Computed values

α-cristobalite SiO<sub>2</sub>(101) with 4.9 single Si-OH groups per nm², reaction Hf-O-H* + GaMe3 → Hf-O-GaMe2* + CH4 (next cycle's ligand exchange; following O-H* + HfCl4 → O-HfCl3* + HCl and then O-HfCl3* + H2O → O-HfCl2(OH)* + HCl and then O-HfCl2(OH)* + H2O → O-HfCl(OH)2* + HCl and then O-HfCl(OH)2* + H2O → O-Hf(OH)3* + HCl; the grafted Hf is bonded to one O and one OH of the surface), A = 1.63 nm² per surface cell by r2SCAN+rVV10 -> formed Ga-O bond length in the final state (FS) 1.84 Å